{"formula": "Mg₂RuIrZn₂ intermetallic", "sg": "Amm2", "case": "1/1 SL", "xc": "PBEsol", "mean distance from Ru to its 12 nearest neighbours [Å]": 2.753}